Simulation summary

Calculations on AlPtRhSc [F-43m, cubic] with r²SCAN yield an ω<sub>p</sub> of 5.79 eV, a √⟨v_F²⟩ of 5.39 ×10⁵ m/s and a ρλ of 8.47 ×10⁻¹⁶ Ω m².